{"compound": "Cs2Rb2NiO5", "space_group": "P-1", "method": "r2SCAN+U", "density [g/cm³]": 4.23, "energy above competing phases [meV/atom]": 64}
{"compound": "rhombohedral arsenic telluride", "method": "r2SCAN+D4", "density [g/cm³]": 6.21, "energy above competing phases [meV/atom]": 17, "measured": "As2Te3 (monoclinic, C2/m): density = 6 g/cm³ (single crystal, 293 K)"}
{"compound": "Y(OH)2F", "space_group": "P-1", "method": "r2SCAN+rVV10", "density [g/cm³]": 4.04, "energy above competing phases [meV/atom]": 33, "cohesive energy [eV/atom]": 5.26}
{"compound": "rock-salt gadolinium phosphide", "method": "r2SCAN", "density [g/cm³]": 6.60, "energy above competing phases [meV/atom]": -377, "cohesive energy [eV/atom]": 5.49, "states at Fermi level [per eV per atom]": 0.08, "measured": "density = 6.668 g/cm³ (X-ray)"}
{"compound": "AcCrAsF", "space_group": "P4/nmm", "method": "r2SCAN", "density [g/cm³]": 7.78, "energy above competing phases [meV/atom]": 40, "cohesive energy [eV/atom]": 4.84, "states at Fermi level [per eV per atom]": 0.06}
{"compound": "La2Fe5Ni12", "space_group": "C2/m", "method": "r2SCAN", "density [g/cm³]": 8.34, "energy above competing phases [meV/atom]": 27, "cohesive energy [eV/atom]": 4.73, "states at Fermi level [per eV per atom]": 0.71}
{"compound": "Cs3RhTl4", "space_group": "Cccm", "method": "r2SCAN", "density [g/cm³]": 6.99, "energy above competing phases [meV/atom]": 59, "cohesive energy [eV/atom]": 2.11, "states at Fermi level [per eV per atom]": 0.62}
{"compound": "NaLi2AsO4", "space_group": "Pmn21", "method": "r2SCAN", "density [g/cm³]": 3.21, "energy above competing phases [meV/atom]": -9, "cohesive energy [eV/atom]": 4.33}
{"compound": "PaAg2", "space_group": "R-3m", "method": "optB86b-vdW", "density [g/cm³]": 12.13, "energy above competing phases [meV/atom]": 117, "states at Fermi level [per eV per atom]": 1.53}
{"compound": "CsCaCrF6", "space_group": "Imma", "method": "r2SCAN+U", "density [g/cm³]": 3.60, "energy above competing phases [meV/atom]": 14}
{"compound": "Cs2Rb2Sc3F13", "space_group": "P4/mmm", "method": "r2SCAN", "density [g/cm³]": 3.57, "cohesive energy [eV/atom]": 5.06}
{"compound": "NiZr2N2", "space_group": "I4/mmm", "method": "r2SCAN", "density [g/cm³]": 5.80, "energy above competing phases [meV/atom]": 641, "cohesive energy [eV/atom]": 6.03, "states at Fermi level [per eV per atom]": 0.54}
{"compound": "RhPSe", "space_group": "Pca21", "method": "r2SCAN+rVV10", "density [g/cm³]": 7.19, "energy above competing phases [meV/atom]": -136, "cohesive energy [eV/atom]": 4.80, "measured": "RhPSe (pyrite type, P213): density = 7.26 g/cm³ (298 K, ordered, X-ray density)"}
{"compound": "Rb2Ni3S4", "space_group": "Fmmm", "method": "PBE", "density [g/cm³]": 3.75, "energy above competing phases [meV/atom]": -114, "cohesive energy [eV/atom]": 3.86}
{"compound": "CsCuThS3", "space_group": "Cmcm", "method": "r2SCAN", "density [g/cm³]": 5.18, "energy above competing phases [meV/atom]": -87, "cohesive energy [eV/atom]": 4.95}
{"compound": "ZrFe4P12", "space_group": "Im-3", "method": "r2SCAN", "density [g/cm³]": 4.95, "energy above competing phases [meV/atom]": 68, "cohesive energy [eV/atom]": 4.28, "states at Fermi level [per eV per atom]": 0.07}